Simulation summary

Formula & Space group & Functional & Volume [Å³ per atom] \\
\hline
triclinic LaY5Sb4As2 & P1 & DFT (PBEsol) & 27.8 \\
tetragonal RhAu2Zn3 & P4/mmm & HSE03 & 15.1 \\
orthorhombic Hf6Re2WPt3 & Cmmm & BEEF-vdW & 18.1 \\
orthorhombic Ca2MgS3 & Immm & DFT (PBEsol) & 20.7 \\